Simulation summary

| crystal | symmetry | method | crystallographic density D_x [g cm⁻³] |
|---|---|---|---|
| TiAg2Zn4 intermetallic | Cmmm, no. 65 | DFT-r2SCAN | 8.02 |
| rubidium scandium uranium selenide Rb3Sc3USe8 | R-3m, no. 166 | r²SCAN+rVV10 | 4.75 |